We ran r²SCAN+D4 on NaLiCdO2 (P3m1) (remark: without LO-TO splitting) and found that its highest zone-center phonon frequency is 506 cm⁻¹. When Rb4TeSe (P4/mmm) is calculated with PBEsol+D3(BJ)-ATM (remark: without LO-TO splitting), the highest zone-center phonon frequency is 105 cm⁻¹.